Simulation summary

[r2SCAN] Y2PdCd (P4/mmm): density of states within about 0.2 eV of the Fermi level = 0.568 states/eV per atom, mean Fermi velocity = 5.331 10⁵ m/s, Drude plasma energy (mean over directions) = 4.603 eV, Drude plasma energy (in the basal plane) = 4.772 eV, Drude plasma energy (along c) = 4.243 eV, resistivity times mean free path, ρλ (mean over directions) = 13.93 10⁻¹⁶ Ω m²
[optB86b-vdW] tetragonal HgPtTi (P4/nmm), [100]–[001] shear strain: +1.2%: density of states within about 0.2 eV of the Fermi level = 0.916 states/eV per atom
[LAK] GaMo2C MAX phase (P6_3/mmc): density of states within about 0.2 eV of the Fermi level = 0.515 states/eV per atom
[r2SCAN] tetragonal Cu2ScLa (P4/mmm): density of states within about 0.2 eV of the Fermi level = 0.744 states/eV per atom, mean Fermi velocity = 4.444 10⁵ m/s, Drude plasma energy (mean over directions) = 4.901 eV, Drude plasma energy (in the basal plane) = 5.188 eV, Drude plasma energy (along c) = 4.269 eV, resistivity times mean free path, ρλ (mean over directions) = 10.69 10⁻¹⁶ Ω m²